Computed values

Y₂ZnIn in Fm3̄m, cubic, neutral interstitial H atom, 32-atom cell / DFT-LDA / density of states within about 0.4 eV of the Fermi level: 0.667 states/eV per atom
Hf₄AuZnC₂ in P6̄m2, hexagonal, neutral Hf vacancy (site 1 of 2), 32-atom cell / GGA-PBEsol / density of states within about 0.4 eV of the Fermi level: 0.601 states/eV per atom
2H-niobium(IV) selenide / rVV10 / density of states within about 0.4 eV of the Fermi level: 0.756 states/eV per atom
SrMg₄Pd₂ in P4₂/mnm, tetragonal, neutral Mg vacancy, 28-atom cell / HISS / density of states within about 0.4 eV of the Fermi level: 0.367 states/eV per atom